Within DFT (r2SCAN), orthorhombic LiFeF₄ (space group Pnc2) is found to have a calculated band gap of 2.37 eV.